First-principles data

When hydrolytic cleavage of the germanium–tin bond of the GeSn model compound GeH2(OH)-SnH3 by H2O in an aqueous medium (alternative direct route with no adduct rather than the lowest route found, in neat water with 3 additional explicit waters) is calculated with ωB97M-V/SMD//B3LYP-D4 (remark: this method missed its lab check), the largest free energy barrier at 25 °C measured from the reactants or any preceding minimum is 121.7 kJ/mol.
When Si-Si bond cleavage in Si(SiH3)2(OH)-SiH3 (a cluster model of silicon) by HF2⁻ in aqueous solution (extra explicit waters: 4, etchant: 1 M, mechanism: associative) is calculated with r²SCAN-D4/SMD//B3LYP-D4 (remark: this method missed its lab check), the largest free energy barrier at 25 °C measured from the reactants or any preceding minimum is 72.0 kJ/mol and the log10 of the Eyring rate constant per bond (s⁻¹) at 25 °C and 1 M etchant is 0.2.
When Si–C bond cleavage in the SiC or SiCO cluster model Si(OH)3-CH2CH2SiH3 by OH⁻ in aqueous solution (extra explicit waters: 3, etchant: 1 M, mechanism: associative) is calculated with r²SCAN-D4/SMD//B3LYP-D4 (remark: this method missed its lab check), the largest free energy barrier at 25 °C measured from the reactants or any preceding minimum is 142.4 kJ/mol and the log10 of the Eyring rate constant per bond (s⁻¹) at 25 °C and 1 M etchant is -12.1.
We ran LC-ωPBE-D3(BJ)/SMD//B3LYP-D4 on the aqueous cleavage of the Si-Cl bond of Si(OSiH3)3-Cl (a cluster model of SiO2 with leftover Cl) by HF (microsolvated by 3 extra waters, 1 mol/L etchant, associative route, not the most favorable path found) (remark: this method missed its lab check) and found that its largest free energy barrier at 25 °C measured from the reactants or any preceding minimum is 56.1 kJ/mol.
When the aqueous cleavage of the Si-Ge bond of Si(OH)3-GeH3 (a cluster model of SiGe) by water (3 further explicit waters, in pure water, associative path) is calculated with r²SCAN-D4/SMD//B3LYP-D4 (remark: this method missed its lab check; ωB97M-V's barriers for Ge and SiGe are far above those from measured etch rates), the largest free energy barrier at 25 °C measured from the reactants or any preceding minimum is 69.3 kJ/mol and the per-bond log10 TST rate (rate in s⁻¹) in water alone at T = 25 °C is 0.7.
When the Si-C bond-breaking step in wet etching of low-k SiCOH (modeled by the Si(OSiH3)2(OH)-CH3 cluster) by aqueous HF2⁻ (microsolvated by 3 extra waters, 1 mol/L etchant, associative route, not the most favorable path found) is calculated with PBE0-D3(BJ)/SMD//B3LYP-D4 (remark: this method missed its lab check), the largest free energy barrier at 25 °C measured from the reactants or any preceding minimum is 167.7 kJ/mol.
We ran ωB97M-V/SMD//B3LYP-D4 on the aqueous cleavage of the Si-N bond of SiCl(OH)2-NHSiH3 (a cluster model of nitride with leftover Cl) by H3PO4 (extra explicit waters: 3, etchant: 1 M, mechanism: associative) (remark: this method missed its lab check; ωB97M-V's Si-N barriers are far below those from measured etch rates) and found that its largest free energy barrier at 25 °C measured from the reactants or any preceding minimum is 38.6 kJ/mol, its log10 of the Eyring rate constant per bond (s⁻¹) at 25 °C and 1 M etchant is 6.0 and its dilute-limit log k at 25 °C (k = second-order Eyring rate constant per bond in M⁻¹ s⁻¹) is 6.0.
We ran ωB97M-V/C-PCM//B3LYP-D4 on the aqueous oxidation of the Si-Ge bond of SiH2F-GeH3 (a cluster model of SiGe) by HO2⁻ (3 further explicit waters, etchant at 1 mol/L, an alternative to the lowest path found, multistep oxidation) (remark: this method missed its lab check; rough, as a constrained structure stands in for a saddle; ωB97M-V's barriers for Ge and SiGe are far above those from measured etch rates) and found that its largest free energy barrier at 25 °C measured from the reactants or any preceding minimum is 64.4 kJ/mol.
When Si–N bond cleavage by F⁻ in the silicon nitride cluster model Si(NHSiH3)F2-NHSiH3 in aqueous solution (extra explicit waters: 3, etchant: 1 M, mechanism: associative) is calculated with ωB97M-V/SMD//B3LYP-D4 (remark: this method missed its lab check; ωB97M-V's Si-N barriers are far below those from measured etch rates), the largest free energy barrier at 25 °C measured from the reactants or any preceding on- or off-pathway minimum is 63.3 kJ/mol, the log10 of the Eyring rate constant per bond (s⁻¹) at 25 °C and 1 M etchant is 1.7 and the dilute-limit log k at 25 °C (k = second-order Eyring rate constant per bond in M⁻¹ s⁻¹) is 3.9.
We ran PBE0-D3(BJ)/SMD//B3LYP-D4 on SiO2 etching by aqueous OH⁻ plus N(CH3)4⁺ (cluster Si(OSiH3)2(OH)-OSiH3, Si-O bond broken) (associative mechanism, 3 additional explicit waters, preformed etchant complex at 1 mol/L) (remark: this method missed its lab check) and found that its largest free energy barrier at 25 °C measured from the reactants or any preceding minimum is 69.0 kJ/mol and its log10 of the reaction rate per bond in 1/s from the Eyring equation at 25 °C with the preassociated etchant complex at 1 M is 0.7.
When the H3PO4-assisted hydrolysis of the Si–Si bond in the silicon cluster model SiH(SiH3)2-SiH3 in aqueous solution (extra explicit waters: 3, etchant: 1 M, mechanism: associative) is calculated with PBE0-D3(BJ)/SMD//B3LYP-D4 (remark: this method missed its lab check), the largest free energy barrier at 25 °C measured from the reactants or any preceding minimum is 161.4 kJ/mol and the log10 of the Eyring rate constant per bond (s⁻¹) at 25 °C and 1 M etchant is -15.5.
We ran ωB97M-V/C-PCM//B3LYP-D4 on the breaking of the Si-C bond by H2O attack on Si(CH3)3-CH3 (a molecular model of low-k organosilicate) in aqueous media (alternative direct route with no adduct rather than the lowest route found, in neat water with 3 additional explicit waters) (remark: this method missed its lab check) and found that its largest free energy barrier at 25 °C measured from the reactants or any preceding minimum is 242.7 kJ/mol.
When H3PO4-mediated aqueous-phase hydrolysis of the Si–N linkage in SiF-NH at one vertex of a cage-like silicon nitride cluster, Si4(NH)6, carrying H at its other vertices (microsolvated by 3 extra waters, 1 mol/L etchant, associative route, not the most favorable path found) is calculated with LC-ωPBE-D3(BJ)/SMD//B3LYP-D4 (remark: this method missed its lab check; ωB97M-V's Si-N barriers are far below those from measured etch rates), the largest free energy barrier at 25 °C measured from the reactants or any preceding minimum is 13.5 kJ/mol.
We ran LC-ωPBE-D3(BJ)/SMD//B3LYP-D4 on the reaction of SiH3-OH with the HF2⁻ ion in water that breaks the Si-O bond (extra explicit waters: 3, etchant: 1 M, mechanism: associative) (remark: this method missed its lab check) and found that its largest free energy barrier at 25 °C measured from the reactants or any preceding minimum is 61.5 kJ/mol and its log10 of the Eyring rate constant per bond (s⁻¹) at 25 °C and 1 M etchant is 2.0.
We ran ωB97M-V/SMD//B3LYP-D4 on NH3-mediated In–As bond hydrolysis in In(OH)2(H2O)–AsH2 (InAs cluster model) in water (3 further explicit waters, etchant at 1 mol/L, an alternative to the lowest path found, hydrolysis) (remark: this method missed its lab check; the metal has fewer neighbors than in many solids, so may react far more easily than its film; the metal may hold too few waters; ωB97M-V's barriers on metals are below measured ones) and found that its largest free energy barrier at 25 °C measured from the reactants or any preceding minimum is 118.1 kJ/mol.
We ran PBE0-D3(BJ)/SMD//B3LYP-D4 on the aqueous oxidation of the Si-Si bond of SiH2(OH)-SiH2F (a cluster model of silicon) by H2O2 (3 further explicit waters, etchant at 1 mol/L, multistep oxidation) (remark: this method missed its lab check) and found that its largest free energy barrier at 25 °C measured from the reactants or any preceding minimum is 51.7 kJ/mol and its log10 of the Eyring rate constant per bond (s⁻¹) at 25 °C and 1 M etchant is 3.7.
When the aqueous oxidation of the Si-Si bond of SiH3-SiH3 (a cluster model of silicon) by peracetic acid (3 further explicit waters, etchant at 1 mol/L, one-step oxidation) is calculated with r²SCAN-D4/SMD//B3LYP-D4 (remark: this method missed its lab check), the largest free energy barrier at 25 °C measured from the reactants or any preceding minimum is 75.4 kJ/mol and the log10 of the Eyring rate constant per bond (s⁻¹) at 25 °C and 1 M etchant is -0.4.
We ran ωB97M-V/SMD//B3LYP-D4 on the aqueous cleavage of the Zn-O bond of Zn(OH)(H2O)2-OIn(OH)2(H2O) (a cluster model of an oxide of In, Ga, Zn or Sn, such as IGZO or ITO) by water (3 further explicit waters, in pure water, hydrolysis) (remark: this method missed its lab check; the metal has fewer neighbors than in many solids, so may react far more easily than its film; the metal may hold too few waters; ωB97M-V's barriers on metals are below measured ones; forms with a further bridge, which can be much lower, were left out) and found that its largest free energy barrier at 25 °C measured from the reactants or any preceding minimum is 33.7 kJ/mol and its per-bond log10 TST rate (rate in s⁻¹) in water alone at T = 25 °C is 6.9.
When the aqueous cleavage of the Ge-Si bond of Ge(OSiH3)2(SiH3)-SiH3 (a cluster model of SiGe under its native oxide) by HF (3 further explicit waters, etchant at 1 mol/L, an alternative to the lowest path found, direct path with no adduct) is calculated with ωB97M-V/SMD//B3LYP-D4 (remark: this method missed its lab check; ωB97M-V's barriers for Ge and SiGe are far above those from measured etch rates), the largest free energy barrier at 25 °C measured from the reactants or any preceding minimum is 156.9 kJ/mol.
When the aqueous cleavage of the Si-N bond of SiH2(NH2)-NHSiH3 (a cluster model of hydrogen-rich nitride or polysilazane) by HF2⁻ (3 further explicit waters, etchant at 1 mol/L, associative path) is calculated with DLPNO-CCSD(T)/CBS//B3LYP-D4 plus ωB97M-V/SMD solvation (remark: this method missed its lab check; probably overstates the barrier, as another protonated group would leave first; ωB97M-V's Si-N barriers are far below those from measured etch rates), the largest free energy barrier at 25 °C measured from the reactants or any preceding minimum is 46.9 kJ/mol and the log10 of the Eyring rate constant per bond (s⁻¹) at 25 °C and 1 M etchant is 4.6.
We ran ωB97M-V/SMD//B3LYP-D4 on Si–Ge bond cleavage in Si(SiH3)2(OH)-GeH3 (a cluster model of SiGe) by HF2⁻ in aqueous solution (extra explicit waters: 3, etchant: 1 M, mechanism: associative) (remark: this method missed its lab check; rough, as its top isn't a saddle; ωB97M-V's barriers for Ge and SiGe are far above those from measured etch rates) and found that its largest free energy barrier at 25 °C measured from the reactants or any preceding minimum is 57.3 kJ/mol, its log10 of the Eyring rate constant per bond (s⁻¹) at 25 °C and 1 M etchant is 2.7 and its dilute-limit log k at 25 °C (k = second-order Eyring rate constant per bond in M⁻¹ s⁻¹) is 2.7.
When the aqueous cleavage of the Sn-O bond of Sn(CH3)(OH)2-OSn(OH)2CH3 (a cluster model of a tin-oxo resist) by Cl⁻ (plus 3 explicit H2O, etchant conc. 1 M, route beginning with attachment of the incoming group to the metal) is calculated with ωB97M-V/C-PCM//B3LYP-D4 (remark: this method missed its lab check; the metal has fewer neighbors than in many solids, so may react far more easily than its film; the metal may hold too few waters; ωB97M-V's barriers on metals are below measured ones; forms with a further bridge, which can be much lower, were left out), the largest free energy barrier at 25 °C measured from the reactants or any preceding minimum is 35.7 kJ/mol and the log10 of the Eyring rate constant per bond (s⁻¹) at 25 °C and 1 M etchant is 6.5.
When the aqueous cleavage of the Si-C bond of Si(CH3)2(OH)-CH3 (a cluster model of a low-k organosilicate) by HF2⁻ (3 further explicit waters, etchant at 1 mol/L, direct path with no adduct) is calculated with DLPNO-CCSD(T)/CBS//B3LYP-D4 plus ωB97M-V/SMD solvation (remark: this method missed its lab check; B3LYP-D4 and ωB97M-V disagree, so the saddle may be misplaced), the largest free energy barrier at 25 °C measured from the reactants or any preceding minimum is 166.6 kJ/mol and the log10 of the Eyring rate constant per bond (s⁻¹) at 25 °C and 1 M etchant is -16.4.
We ran DLPNO-CCSD(T)/CBS//B3LYP-D4 plus ωB97M-V/SMD solvation on Ge-H scission by HF (aq., GeH2(SiH3)-H cluster for SiGe) (3 additional explicit water molecules, 1 M etchant, direct pathway without adduct formation) (remark: this method missed its lab check; ωB97M-V's barriers for Ge and SiGe are far above those from measured etch rates) and found that its largest free energy barrier at 25 °C measured from the reactants or any preceding minimum is 167.0 kJ/mol and its log10 of the Eyring rate constant per bond (s⁻¹) at 25 °C and 1 M etchant is -16.5.
When HF-mediated Si–O bond hydrolysis in Si(OH)2F–OSi(OH)3 (SiO2 cluster model) in water (microsolvated by 3 extra waters, 1 mol/L etchant, associative route, not the most favorable path found) is calculated with ωB97M-V/SMD//B3LYP-D4 (remark: this method missed its lab check), the largest free energy barrier at 25 °C measured from the reactants or any preceding minimum is 84.1 kJ/mol.
We ran LC-ωPBE-D3(BJ)/SMD//B3LYP-D4 on the aqueous cleavage of the Si-As bond of SiH2(OH)-AsH2 (a cluster model of arsenic-doped silicon) by HF (extra explicit waters: 3, etchant: 1 M, mechanism: associative) (remark: this method missed its lab check) and found that its largest free energy barrier at 25 °C measured from the reactants or any preceding minimum is 54.4 kJ/mol and its log10 of the Eyring rate constant per bond (s⁻¹) at 25 °C and 1 M etchant is 3.3.
We ran DLPNO-CCSD(T)/CBS//B3LYP-D4 plus ωB97M-V/SMD solvation on the aqueous cleavage of the Si-C bond of Si(OH)3-C≡CH (a cluster model of a low-k film, as made or after a plasma) by HF2⁻ (extra explicit waters: 3, etchant: 1 M, mechanism: associative) (remark: this method missed its lab check; B3LYP-D4 and ωB97M-V disagree, so the saddle may be misplaced) and found that its largest free energy barrier at 25 °C measured from the reactants or any preceding minimum is 60.8 kJ/mol and its log10 of the Eyring rate constant per bond (s⁻¹) at 25 °C and 1 M etchant is 2.1.
We ran ωB97M-V/C-PCM//B3LYP-D4 on the aqueous cleavage of the Si-O bond of Si(OH)3-OSn(OH)3 (a cluster model of a silicate of Sn) by HF2⁻ (3 further explicit waters, etchant at 1 mol/L, an alternative to the lowest path found, associative path) (remark: this method missed its lab check; the metal has fewer neighbors than in many solids, so may react far more easily than its film; the metal may hold too few waters; forms with a further bridge, which can be much lower, were left out) and found that its largest free energy barrier at 25 °C measured from the reactants or any preceding minimum is 52.5 kJ/mol.
When the aqueous cleavage of the Si-N bond of Si(NHSiH3)3-NH2 (a cluster model of silicon nitride) by HCl (3 further explicit waters, etchant at 1 mol/L, its parts already together, an alternative to the lowest path found, direct path with no adduct) is calculated with ωB97M-V/SMD//B3LYP-D4 (remark: this method missed its lab check; ωB97M-V's Si-N barriers are far below those from measured etch rates), the largest free energy barrier at 25 °C measured from the reactants or any preceding minimum is 57.6 kJ/mol.
When H3O⁺-promoted acid hydrolysis of the Si-F bond of the halogen-etched Si model cluster Si(SiH3)3-F in water (no further explicit waters, etchant at 1 mol/L, direct path with no adduct) is calculated with ωB97M-V/SMD//B3LYP-D4 (remark: this method missed its lab check; with so few waters the separated reactants lie too high, so the etchant seems too reactive), the largest free energy barrier at 25 °C measured from the reactants or any preceding minimum is 182.3 kJ/mol, the log10 of the Eyring rate constant per bond (s⁻¹) at 25 °C and 1 M etchant is -19.1 and the dilute-limit log k at 25 °C (k = second-order Eyring rate constant per bond in M⁻¹ s⁻¹) is -19.1.
When the reaction of F⁻ with the GeH2(GeH3)–H cluster model of Ge that breaks the Ge–H bond in water (3 additional explicit water molecules, 1 M etchant, direct pathway without adduct formation) is calculated with ωB97M-V/SMD//B3LYP-D4 (remark: this method missed its lab check; ωB97M-V's barriers for Ge and SiGe are far above those from measured etch rates), the largest free energy barrier at 25 °C measured from the reactants or any preceding minimum is 175.7 kJ/mol, the log10 of the Eyring rate constant per bond (s⁻¹) at 25 °C and 1 M etchant is -18.0 and the dilute-limit log k at 25 °C (k = second-order Eyring rate constant per bond in M⁻¹ s⁻¹) is -18.0.
We ran ωB97M-V/C-PCM//B3LYP-D4 on the aqueous oxidation of the Ge-H bond of GeH(GeH3)2-H (a cluster model of germanium) by peracetic acid with HF (one-step oxidation mechanism, with 3 additional explicit waters, etchant as a preformed complex at 1 M) (remark: this method missed its lab check; B3LYP-D4 and ωB97M-V disagree, so the saddle may be misplaced; probably too high, as this functional overestimates saddles with a long O-O bond; ωB97M-V's barriers for Ge and SiGe are far above those from measured etch rates) and found that its largest free energy barrier at 25 °C measured from the reactants or any preceding minimum is 145.6 kJ/mol and its log10 of the reaction rate per bond in 1/s from the Eyring equation at 25 °C with the preassociated etchant complex at 1 M is -12.7.